First-principles data

Crystal	Space group	Case	Method	Remark	Result
cubic BAs	F4̄3m, no. 216	nickel substituting for boron	HSE06 hybrid DFT	less sure for a partly filled d or f shell; a charge may not be stable; this method missed its lab check	ε(-/2-) − E_v 1.75 eV; E_c − ε(-/2-) 0.08 eV
wz-GaN with a cation-site Y concentration of 33.3%	-	(0001) film at +1% biaxial strain, one quasi-random Ga32Y16N48 cell, uniform polarization reversal through the layered hexagonal structure	r2SCAN meta-GGA	the same calculation in r2SCAN+rVV10 missed its lab check; real films switch at far lower fields	intrinsic coercive field from the maximum slope of the switching path, forward 26.0 MV/cm; backward intrinsic coercive field (maximum-slope estimate from the switching path) 26.3 MV/cm
Ta(N(CH3)2)5(NH3) adsorbed on N-terminated ε-TaN(10-11)	-	-	optB88-vdW//rev-vdW-DF2	the same calculation in rev-vdW-DF2 missed its lab check; some starts fell apart, so it may be short-lived	formation energy taking Ta(s), CH₄(g), NH₃(g) and H₂(g) as the reference states 5.80 eV
P-doped amorphous SiO2 (PSG) with eight Si atoms for every P atom (simulation cell Si₃₂P₄O₇₄)	-	one CO2 molecule, at one cell's bottleneck, in a ring of 8 Si, 2 P and 10 O atoms, centred 2.21 Å from the nearest atom of the undisturbed glass, closest contact C to O 2.60 Å	rev-vdW-DF2 on r²SCAN+rVV10 geometries	not checked against measurements; the glass is a bond-switching model	E_TS − E_gas for permeation (TS: highest point of the easiest path through the glass, gas: free-gas reference state) 0.70 eV; bottleneck energy of the easiest diffusion path through the glass, relative to the most stable site 1.01 eV
AlCl₃ on fluorinated bixbyite In₂O₃(111) (10.1 F/nm²)	-	coverage 0.56 per nm², intact	HSE06-D3//r²SCAN+rVV10	not checked against measurements; one of several forms of this termination; a bond of the surface opens	E_ads (vs. ½ Al₂Cl₆) -2.17 eV
bare CoSi2(111), ending in a Si-Co-Si trilayer	-	surface Si atom (bonded to 3 Co and 2 Si, and to Cl and Hf of the adsorbate; 0.1 Å below the adsorbate-free surface's top heavy atom; one of 2 alike) beside reacted HfCl4 (split into Cl3Hf (on Co and Si) and Cl (on Co and Si)), coverage 0.91 per nm²	r²SCAN on r²SCAN+rVV10 geometries	other products may be lower	Bader charge on Si in the ground state 0.62 e; net Bader charge of the core-ionized silicon atom, core-hole charge included -0.27 e
bare TiN(100) surface	-	reaction RuCp2 → C10H9Ru* + H* (by C-H scission, with the H going to the surface's N; RuCp2 = bis(cyclopentadienyl)ruthenium) at a full inhibitor layer of butanethiol (bound by BuSH → C4H9S* + ½ H2; 5.6 per nm²), 1.78 nm² cell, gas at 10 Pa	transition-state theory on optB88-vdW//r²SCAN+rVV10	not checked against measurements; from a constrained structure, not a true saddle; the final products' energy is unknown; the inhibitors move aside, over an unknown barrier; the reference layer relaxed to a lower form; with estimated vibrations	log10 of the net rate per site in s⁻¹ at 150 °C, ignoring competing reactions -71.9; log10 of the net rate per site in s⁻¹ at 250 °C, ignoring competing reactions -58.1; log10 of the net rate per site in s⁻¹ at 350 °C, ignoring competing reactions -48.7
α-Al₂O₃	R3̄c, no. 167	carbon substituting for oxygen, charge -1, 1 unpaired electron, no free-carrier scattering, 1e20 defects/cm³, averaged over directions	HSE06 (partly with r²SCAN force constants) + T-matrix and Boltzmann transport	the same calculation in r2SCAN missed its lab check on dopants that give free carriers; the defect's scattering is probably a little low; leaves out scattering by the defect's spin or reorientation	LTC at 300 K with the defect modelled solely by changes in interatomic force constants 34.8 W m-1 K-1